First-principles data

| compound | space group | theory | cohesive energy per atom [eV/atom] | observed |
|---|---|---|---|---|
| BaH2CdO2Cl2 | P3m1 | AFQMC | 3.693 | - |
| BiPTe$_2$I$_2$ | Pm, No. 6 | AFQMC | 2.423 | - |
| NiAs-type BaO | P6$_3$/mmc, No. 194 | AFQMC | 5.072 | BaO (Fm-3m): cohesive energy = 5.09 eV per atom |
| GeSi$_5$ | Imm2, No. 44 | AFQMC | 4.635 | - |
| RbAgF$_2$ | R$\bar{3}$m, No. 166 | AFQMC | 3.288 | - |
| GeSiN2O | Cm | AFQMC | 5.458 | - |
| wurtzite CdSe | P6$_3$mc, No. 186 | AFQMC | 2.610 | cohesive energy = 2.46 eV per atom (Born-Haber cycle) |
| InAl3As3P | P3m1 | AFQMC | 3.785 | - |
| SrSnS2 | Cm | AFQMC | 4.256 | - |
| BiSCl | P3m1, No. 156 | AFQMC | 3.042 | - |
| Sr$_2$AuSb | Fm$\bar{3}$m, No. 225 | AFQMC | 3.401 | - |
| MgBeZnTe$_3$ | P3m1, No. 156 | AFQMC | 2.926 | - |
| MoSe2 | P-6m2 | AFQMC | 4.875 | MoSe2 (P63/mmc): cohesive energy = 4.55 eV per atom (heats of formation) |
| stishovite (SiO2) | P42/mnm | AFQMC | 6.374 | cohesive energy = 1809.7 kJ/mol (stishovite, 298 K, enthalpy of atomisation from thermochemical data) |
| ZnAlAsSe | R3m, No. 160 | AFQMC | 3.384 | - |
| K2CdGeO4 | I-4 | AFQMC | 4.037 | - |